Computed values

AcMn2I8 (C2/m, No. 12) by r2SCAN+U+rVV10 => unsigned on-site spin magnetic moment (Mn, w/ SOC) 4.47 Bohr magnetons
URuB4 (Cmmm, No. 65) by DFT-r2SCAN => unsigned on-site spin magnetic moment (U, w/ SOC) 1.28 Bohr magnetons